First-principles data

Within r2SCAN ΔSCF, a metal with a share of the trapped electrons at an O vacancy (charge 0) in amorphous In-Ga-Zn oxide (In:Ga:Zn = 2:1:3) (remark: not checked against measurements; a learned potential made the glass; some sites may ionize in a larger cell; some sites include a lasting rearrangement of the glass) is found to have a ΔE_B(In 3d) relative to the In average in the defect-free film (mean of the 5 sites coordinated to 5 O) of -0.53 eV, an average Zn 2p chemical shift at 7 zinc sites from the mean zinc binding energy in the defect-free film of 0.13 eV, a Zn 2p BE shift vs. the defect-free film's Zn mean (lowest of 7 Zn sites) of -0.13 eV, a Zn 2p core-level shift (CLS) from the mean Zn 2p BE of the defect-free film, maximum across the 7 sites that are Zn of 0.61 eV and a Zn 2p XPS BE shift variability between sites where the probed atom is Zn (1 SD, n = 7) of 0.23 eV.

Within r2SCAN ΔSCF, an In atom (with a share of the trapped electrons; neighbours O at 2.16, 2.18, 2.18 and 2.21 Å; nearest metal In at 2.83 Å; 2.98 Å from the defect) at interstitial H (charge -1; as a hydroxyl; nearest metals In at 2.8 Å, In at 2.9 Å, Ga at 2.9 Å, In at 3.0 Å and In at 3.1 Å) in amorphous In-Ga-O with In:Ga = 2:1 (remark: not checked against measurements; a learned potential made the glass; metals trap two of the electrons, and in HSE06 such forms are almost never as stable as charge +1; includes a lasting rearrangement of the glass; without the cell's charged background, about 0.2 eV higher per unit of positive charge) is found to have a ΔBE(In 3d) relative to the In mean in the defect-free film of -0.16 eV.

An In atom (with a share of the trapped electrons; neighbours O at 2.12, 2.16 and 2.18 Å; H at 2.01 Å; nearest metal Zn at 2.68 Å; 1.53 Å from the defect) at an O vacancy holding one H (charge -1; as H on metal; the missing O was bonded to 1 In and 3 Zn; nearest metals In at 1.5 Å, Zn at 1.8 Å, Zn at 1.9 Å, Zn at 2.2 Å and In at 3.3 Å) in amorphous In-Zn oxide (In:Zn = 1:3) was studied in HSE06 ΔSCF on r2SCAN geometries (remark: not checked against measurements; a learned potential made the glass; it may ionize in a larger cell; metals trap two of the electrons, and in HSE06 such forms are almost never as stable as charge +1; without the cell's charged background, about 0.2 eV higher per unit of positive charge), where its ΔBE(In 3d) relative to the In mean in the defect-free film equals -0.15 eV.

Within HSE06 ΔSCF on r2SCAN geometries, Ti at the Ga position complexed with In at the Ga position in β-Ga₂O₃ (charge +1, on the Ga site with 6 O at 1.94 to 2.07 Å, atom: In with 6 O at 2.06 to 2.22 Å, part of the defect) (remark: such values missed their lab check, which had only other elements) is found to have an In 3d XPS chemical shift vs. In on the Ga site (q = 0) of 0.52 eV.

An In atom (with a share of the trapped electrons; neighbours O at 2.07, 2.19, 2.24 and 2.32 Å; nearest metal Ga at 2.61 Å; 3.93 Å from the defect) at interstitial H (charge -1; as a hydroxyl; nearest metals Ga at 2.3 Å, Ga at 2.4 Å, Ga at 2.6 Å, Ga at 2.7 Å and Ga at 2.8 Å) in non-crystalline In–Ga–Zn oxide with [In]:[Ga]:[Zn] = 1:4:1 was studied in HSE06 ΔSCF on r2SCAN geometries (remark: not checked against measurements; a learned potential made the glass; metals trap two of the electrons, and in HSE06 such forms are almost never as stable as charge +1; includes a lasting rearrangement of the glass; without the cell's charged background, about 0.2 eV higher per unit of positive charge), where its ΔBE(In 3d) relative to the In mean in the defect-free film equals -0.63 eV.

Within HSE06 ΔSCF on r2SCAN geometries, an In atom (with a share of the trapped electrons; neighbours O at 2.13, 2.16, 2.16, 2.22 and 2.25 Å; nearest metal Zn at 2.88 Å; 2.53 Å from the defect) at interstitial H (charge -1; as a hydroxyl; nearest metals Zn at 2.4 Å, In at 2.5 Å, Zn at 2.6 Å, In at 2.7 Å and Zn at 2.7 Å) in amorphous In-Zn-O with In:Zn = 1:2 (remark: not checked against measurements; a learned potential made the glass; it may ionize in a larger cell; metals trap two of the electrons, and in HSE06 such forms are almost never as stable as charge +1; without the cell's charged background, about 0.2 eV higher per unit of positive charge) is found to have a ΔBE(In 3d) relative to the In mean in the defect-free film of -0.32 eV.

Within HSE06 ΔSCF on r2SCAN geometries, an In atom (neighbours O at 2.02, 2.14, 2.23 and 2.36 Å; H at 1.75 Å; nearest metal In at 3.16 Å; 1.75 Å from the defect) at an O vacancy with one H 2.1 Å away (charge -1; as H on metal; the missing O was bonded to 3 In; the metals nearest to the vacant site are In at 1.7 Å, In at 1.8 Å, In at 2.2 Å, In at 3.6 Å and In at 3.9 Å) in amorphous In-Zn-O with In:Zn = 5:1 (remark: not checked against measurements; a learned potential made the glass; the structure isn't a minimum in HSE06; metals trap two of the electrons, and in HSE06 such forms are almost never as stable as charge +1; without the cell's charged background, about 0.2 eV higher per unit of positive charge) is found to have a ΔBE(In 3d) relative to the In mean in the defect-free film of 0.06 eV.

An In atom (bonded to 5 O at 2.03 to 2.15 Å; 2.8 Å from the defect's centre; 4.7 Å into the amorphous InGaZnO4 from the interface) at interstitial H (charge +1; 5.8 Å into the amorphous InGaZnO4 from the interface) in a stack of non-crystalline HfO₂ layer over a non-crystalline InGaZnO₄ underlayer was studied in PBEsol ΔSCF on HSE06 geometries (remark: atoms' shifts narrowly missed their lab check; one small model of the interface), where its ΔBE (In 3d, same atom, with defect minus without) equals 0.59 eV, its initial-state term of ΔE_B(In 3d) relative to the same atom in the defect-free model equals 0.56 eV and its final-state contribution to the In 3d core-level shift relative to the same atom without the defect equals 0.03 eV.

An In atom (with a share of the trapped electrons; neighbours O at 2.13, 2.18 and 2.29 Å; nearest metal Zn at 2.63 Å; 2.85 Å from the defect) at interstitial H (charge -1; as a hydroxyl; nearest metals Ga at 2.3 Å, Zn at 2.4 Å, In at 2.7 Å, Zn at 2.8 Å and In at 2.9 Å) in non-crystalline In–Ga–Zn oxide with [In]:[Ga]:[Zn] = 5:1:3 was studied in HSE06 ΔSCF on r2SCAN geometries (remark: not checked against measurements; a learned potential made the glass; it may ionize in a larger cell; metals trap two of the electrons, and in HSE06 such forms are almost never as stable as charge +1; includes a lasting rearrangement of the glass; without the cell's charged background, about 0.2 eV higher per unit of positive charge), where its ΔBE(In 3d) relative to the In mean in the defect-free film equals -0.81 eV.

An In atom (with a share of the trapped electrons; neighbours O at 2.12, 2.18, 2.19, 2.22 and 2.29 Å; nearest metal In at 3.07 Å; 2.4 Å from the defect) at an O vacancy (charge 0; the missing O was bonded to 4 In; nearest metals In at 1.7 Å, In at 2.2 Å, In at 2.4 Å, In at 2.8 Å and In at 3.3 Å) in amorphous In-Ga-O with In:Ga = 3:1 was studied in LAK ΔSCF on r2SCAN geometries (remark: not checked against measurements; a learned potential made the glass; it may ionize in a larger cell), where its ΔBE(In 3d) relative to the In mean in the defect-free film equals -0.31 eV.

Substitutional Si complexed with substitutional In in Ge (at the measured lattice, charge -1, atom: In with 1 Si at 2.52 Å and 3 Ge at 2.56 Å, part of the defect) was studied in r2SCAN ΔSCF (remark: such values missed their lab check, which had only other elements; one k-point can split like atoms by about 0.3 eV), where its In 3d XPS chemical shift vs. In on the Ge site (q = -1) equals -0.01 eV, its In 3d initial-state CLS vs. In_Ge (q = -1) equals 0.00 eV and its final-state contribution to the In 3d core-level shift relative to In on the Ge site in charge state -1 equals -0.01 eV.

A metal with a share of the trapped electrons at an O vacancy holding one H (charge -1; with two electrons trapped on metals) in amorphous In-Zn-O with In:Zn = 1:5 was studied in r2SCAN ΔSCF (remark: not checked against measurements; a learned potential made the glass; without the cell's charged background, about 0.2 eV higher per unit of positive charge; most sites may ionize in a larger cell; some sites include a lasting rearrangement of the glass; most sites are probably less stable than at charge +1), where its average In 3d chemical shift at 10 indium sites from the mean indium binding energy in the defect-free film equals -0.52 eV, its In 3d BE shift vs. the defect-free film's In mean (lowest of 10 In sites) equals -0.77 eV, its In 3d core-level shift (CLS) from the mean In 3d BE of the defect-free film, maximum across the 10 sites that are In equals -0.29 eV, its average Zn 2p chemical shift at 22 zinc sites from the mean zinc binding energy in the defect-free film equals 0.15 eV, its Zn 2p BE shift vs. the defect-free film's Zn mean (lowest of 22 Zn sites) equals -0.42 eV and its Zn 2p core-level shift (CLS) from the mean Zn 2p BE of the defect-free film, maximum across the 22 sites that are Zn equals 0.74 eV.

An In atom (bonded to 4 O at 2.02 to 2.10 Å; 3.0 Å from the defect's centre; 5.4 Å into the amorphous InGa3Zn2O8 from the interface) at an O vacancy with added 2 H (charge +2; 5.9 Å into the amorphous InGa3Zn2O8 from the interface) in a stack of amorphous HfO2 on amorphous InGa3Zn2O8 was studied in PBEsol ΔSCF on HSE06 geometries (remark: atoms' shifts narrowly missed their lab check; one small model of the interface; includes a wider rearrangement of the stack; atoms move off their sites; the passivant doesn't stay bonded at the defect), where its ΔE_B(In 3d) referenced to the average line position inside the a-InGa₃Zn₂O₈ layer without the defect equals 0.45 eV, its indium 3d chemical shift excluding final-state screening, referred to the average photoemission line inside the amorphous InGa₃Zn₂O₈ film without the defect equals 0.53 eV and its core-hole relaxation contribution to the In 3d chemical shift vs. the defect-free a-InGa₃Zn₂O₈ interior average equals -0.08 eV.

An In atom (neighbours O at 2.08, 2.08, 2.12, 2.13 and 2.34 Å; nearest metal In at 2.94 Å; 2.32 Å from the defect) at an O vacancy (charge +2; the missing O was bonded to 3 In; nearest metals In at 2.3 Å, In at 2.4 Å, In at 2.8 Å, In at 3.6 Å and In at 3.6 Å) in non-crystalline In–Ga–Zn oxide with [In]:[Ga]:[Zn] = 4:1:1 was studied in HSE06 ΔSCF on r2SCAN geometries (remark: not checked against measurements; a learned potential made the glass; includes a lasting rearrangement of the glass; without the cell's charged background, about 0.2 eV higher per unit of positive charge), where its ΔBE(In 3d) relative to the In mean in the defect-free film equals 0.63 eV.

An In atom (with a share of the trapped electrons; neighbours O at 2.10, 2.19, 2.25 and 2.30 Å; nearest metal Ga at 2.67 Å; 1.52 Å from the defect) at an O vacancy with one H 3.5 Å away (charge -1; as H on metal; the missing O was bonded to 1 In and 2 Ga; the metals nearest to the vacant site are In at 1.5 Å, Ga at 1.7 Å, In at 2.6 Å, Ga at 2.9 Å and Ga at 3.2 Å) in non-crystalline In–Ga–Zn oxide with [In]:[Ga]:[Zn] = 1:2:1 was studied in HSE06 ΔSCF on r2SCAN geometries (remark: not checked against measurements; a learned potential made the glass; metals trap two of the electrons, and in HSE06 such forms are almost never as stable as charge +1; without the cell's charged background, about 0.2 eV higher per unit of positive charge), where its ΔBE(In 3d) relative to the In mean in the defect-free film equals -0.92 eV.

An In atom (with a share of the trapped electrons; neighbours O at 2.19, 2.20, 2.23, 2.27 and 2.29 Å; nearest metal In at 2.83 Å; 2.08 Å from the defect) at an O vacancy holding one H (charge -1; as H on metal; the missing O was bonded to 2 In and 2 Ga; nearest metals In at 1.8 Å, Ga at 2.0 Å, In at 2.1 Å, Ga at 2.5 Å and Ga at 3.7 Å) in amorphous In-Ga oxide (In:Ga = 1:2) was studied in HSE06 ΔSCF on r2SCAN geometries (remark: not checked against measurements; a learned potential made the glass; metals trap two of the electrons, and in HSE06 such forms are almost never as stable as charge +1; without the cell's charged background, about 0.2 eV higher per unit of positive charge), where its ΔBE(In 3d) relative to the In mean in the defect-free film equals -0.68 eV.

An In atom (with a share of the trapped electrons; neighbours O at 2.08, 2.26 and 2.45 Å; H at 2.03 Å; nearest metal Ga at 2.71 Å; 1.5 Å from the defect) at an O vacancy with one H 2.7 Å away (charge -1; as H on metal; the missing O was bonded to 2 In and 1 Ga; the metals nearest to the vacant site are In at 1.5 Å, Ga at 1.7 Å, In at 2.9 Å, Zn at 3.2 Å and In at 3.3 Å) in amorphous In-Ga-Zn oxide (In:Ga:Zn = 3:1:1) was studied in r2SCAN ΔSCF (remark: not checked against measurements; a learned potential made the glass; metals trap two of the electrons, and in HSE06 such forms are almost never as stable as charge +1; includes a lasting rearrangement of the glass; without the cell's charged background, about 0.2 eV higher per unit of positive charge), where its ΔBE(In 3d) relative to the In mean in the defect-free film equals -0.07 eV.

An In atom (with a share of the trapped electrons; neighbours O at 2.20, 2.20, 2.25 and 2.30 Å; nearest metal Zn at 2.60 Å; 1.84 Å from the defect) at an O vacancy (charge 0; the missing O was bonded to 1 In and 2 Zn; nearest metals Zn at 1.7 Å, In at 1.8 Å, Zn at 2.4 Å, In at 3.5 Å and In at 3.5 Å) in amorphous In-Zn-O with In:Zn = 2:1 was studied in LAK ΔSCF on r2SCAN geometries (remark: not checked against measurements; a learned potential made the glass; includes a lasting rearrangement of the glass), where its ΔBE(In 3d) relative to the In mean in the defect-free film equals -0.22 eV.

Within r2SCAN ΔSCF on HSE06 geometries, an In atom (bonded to 4 O at 2.08 to 2.29 Å and 1 In at 3.00 Å; 2.0 Å from the defect's centre; 6.0 Å into the amorphous InGaZnO4 from the other interface) at an O vacancy (charge 0; 6.4 Å into the amorphous InGaZnO4 from the interface) in a stack of non-crystalline Al₂O₃ layer over a non-crystalline InGaZnO₄ underlayer (remark: atoms' shifts narrowly missed their lab check; one small model of the interface) is found to have a ΔE_B(In 3d) referenced to the average line position inside the a-InGaZnO₄ layer without the defect of -0.35 eV.

An In atom (with a share of the trapped electrons; neighbours O at 2.24, 2.25, 2.27 and 2.28 Å; nearest metal In at 2.95 Å; 5.06 Å from the defect) at interstitial H (charge -1; as a hydroxyl; nearest metals Ga at 2.4 Å, Ga at 2.7 Å, In at 2.7 Å, Ga at 2.8 Å and In at 3.2 Å) in amorphous In-Ga-O with In:Ga = 1:5 was studied in r2SCAN ΔSCF (remark: not checked against measurements; a learned potential made the glass; it may ionize in a larger cell; metals trap two of the electrons, and in HSE06 such forms are almost never as stable as charge +1; without the cell's charged background, about 0.2 eV higher per unit of positive charge), where its ΔBE(In 3d) relative to the In mean in the defect-free film equals -0.90 eV.

Within HSE06 ΔSCF on r2SCAN geometries, an In atom (neighbours O at 2.05, 2.07, 2.14, 2.24, 2.33 and 2.60 Å; nearest metal Zn at 2.98 Å) in amorphous In-Ga-Zn oxide (In:Ga:Zn = 1:3:6) (defect-free, quenched sample 5) (remark: not checked against measurements; a learned potential made the glass) is found to have a ΔBE(In 3d) relative to the In mean in the defect-free film of 0.41 eV.

An In atom (neighbours O at 2.08, 2.08, 2.10, 2.14 and 2.28 Å; nearest metal In at 3.03 Å; 2.28 Å from the defect) at an O vacancy (charge +2; the missing O was bonded to 1 In and 2 Ga; nearest metals Ga at 2.1 Å, In at 2.3 Å, Ga at 2.4 Å, Ga at 3.0 Å and In at 3.5 Å) in amorphous In-Ga-O with In:Ga = 1:1 was studied in r2SCAN ΔSCF (remark: not checked against measurements; a learned potential made the glass; without the cell's charged background, about 0.2 eV higher per unit of positive charge), where its ΔBE(In 3d) relative to the In mean in the defect-free film equals 0.29 eV.

An In atom (neighbours O at 2.04, 2.08, 2.09 and 2.16 Å; nearest metal Zn at 3.06 Å; 2.76 Å from the defect) at interstitial H (charge +1; as a hydroxyl; nearest metals In at 2.6 Å, In at 2.6 Å, In at 2.8 Å, Zn at 2.9 Å and Zn at 3.1 Å) in amorphous In-Zn-O with In:Zn = 1:1 was studied in r2SCAN ΔSCF (remark: not checked against measurements; a learned potential made the glass; without the cell's charged background, about 0.2 eV higher per unit of positive charge), where its ΔBE(In 3d) relative to the In mean in the defect-free film equals 0.49 eV.

An In atom (neighbours O at 2.13, 2.15, 2.16, 2.20 and 2.22 Å; H at 1.88 Å; nearest metal Ga at 3.08 Å; 1.88 Å from the defect) at an O vacancy holding two H (charge +2; as one H on metal and a hydroxyl; the missing O was bonded to 2 In and 1 Ga; nearest metals In at 2.0 Å, In at 2.1 Å, Ga at 2.8 Å, Ga at 3.0 Å and Ga at 3.4 Å) in non-crystalline In–Ga–Zn oxide with [In]:[Ga]:[Zn] = 3:2:1 was studied in LAK ΔSCF on r2SCAN geometries (remark: not checked against measurements; a learned potential made the glass; without the cell's charged background, about 0.2 eV higher per unit of positive charge), where its ΔBE(In 3d) relative to the In mean in the defect-free film equals -0.14 eV.